hexagonal La2O3 (space group P-3m1, #164), Zr_La–O_i complex, charge +2, at a 6-fold site of O, C1 symmetry, local vibrational mode: the only one found about its light atoms, mainly a stretch of O-O by HSE06 at r²SCAN's lattice (remark: its lab check passed, but had no case like this) => harmonic vibrational wavenumber 1206 1/cm
clean (001) face of ZrO2 in the monoclinic phase, C atom (in C5H7O2; bonded to 3 H and C; one of 2 alike) of reacted acetylacetone (enol) (split into C5H7O2 (on Zr) and H (on O)), 0.93 nm⁻² coverage by r²SCAN ΔSCF on r²SCAN+rVV10 geometries (remark: not checked against measurements; the surface is metastable, as it has a lower form; other products may be lower) => C 1s core-level shift relative to C bonded to 3 H and C in gas-phase Hacac, averaged over 2 such atoms -0.25 eV, initial-state part of the C 1s shift (relative to C bonded to 3 H and C in gaseous Hacac, a mean over 2 such atoms) 0.94 eV, final-state (screening) part of the C 1s shift (relative to C bonded to 3 H and C in gaseous Hacac, a mean over 2 such atoms) -1.19 eV
P diffusion along the coherent interface of Rh(111) with Ru(0001), 1:1 interface supercell, azimuthal rotation 0°, misfit strain of -0.6% and -0.6% taken up by Ru by RPBE (remark: the same calculation in r2SCAN missed its lab check; an idealized interface) => energy difference between substitutional P and the most stable state of P there 0.00 eV, energy of the P_Rh–V_Rh pair relative to the most stable P state there 1.25 eV, E(P interstitial or interstitialcy) − E(most stable P state there) 0.70 eV
vacancy on the Si site near the SiO2-on-4H-SiC(11-20) interface, site coordinated to 4 C in the 4H-SiC layer, at a distance of 6.8 Å from interface 1 by HISS (remark: one site in one model; the same calculation in HSE06 missed its lab check) => Et − Ev (-1/-2), 4H-SiC 2.95 eV, Et − Ev (-2/-3), 4H-SiC 3.30 eV
amorphous multicomponent oxide with In, Ga and Zn cations in a mole ratio of 2:1:1, O atom (bonded to 1 In and 3 Ga; 3.14 Å from the defect) at two interstitial H from a split H2 (charge 0; as one H on metal and a hydroxyl; the metals nearest to either H are In at 1.7 Å, Zn at 2.5 Å, Ga at 2.6 Å, In at 2.6 Å and Ga at 3.0 Å) by HSE06 on r²SCAN geometries (remark: such values missed their lab check; a learned potential made the glass; the structure isn't a minimum in HSE06) => ¹⁷O C_Q 1.90 MHz
amorphous In-Zn oxide (In:Zn = 5:1), O atom (bonded to 4 In; 2.61 Å from the defect) at interstitial H (charge -1; as H on metal; nearest metals In at 1.8 Å, In at 2.2 Å, In at 2.8 Å, In at 3.0 Å and In at 3.3 Å) by r²SCAN (remark: not checked against measurements; a learned potential made the glass; the structure isn't a minimum in HSE06; usually not the lowest form at this charge; without the cell's charged background, about 0.2 eV higher per unit of positive charge; with the core hole its sign may differ) => initial-state O 1s core-level shift (CLS) from the mean O binding energy in the defect-free film -0.25 eV, change in the atom's initial-state O 1s binding energy on introducing the defect -0.39 eV
antiferroelectric PbZrO3, Nb_Pb, 4h lattice site, 8-fold coordinated by oxygen, mean distance 2.73 Å, best-case growth for forming this defect, niobium chemical potential at -4.46 eV and lead at 0 eV with respect to their elemental values by r²SCAN with HSE06 band edges (remark: not checked against measurements) => ΔEf(q = -3) with the Fermi energy at the VBM 15.95 eV, ΔEf(q = -4) with the Fermi energy at the VBM 19.50 eV, formation energy for EF in the middle of the band gap 1.80 eV
Ru(Me-amd)2(CO)2 adsorbed on Ru/Si-terminated CsCl-type RuSi(110), Me-amd: N,N'-dimethylacetamidinate by rev-vdW-DF2 (remark: this method missed its lab check) => adsorbate binding energy (negative = attractive) -1.29 eV